bare rutile TiO2(110), ordered monolayer of the alcohol C18H38O (R-OH → RO* + H*, R = octadecyl, H* on a surface anion), 5.23 molecules per nm², 2 per cell by BEEF-vdW on rev-vdW-DF2 geometries (remark: not checked against measurements; sensitive to the slab's thickness; not every molecule is bonded to the surface; protons moved, so the layer isn't quite the equation's product) → reaction energy per molecule (from the uncoated surface and the gas, negative if favourable) -1.86 eV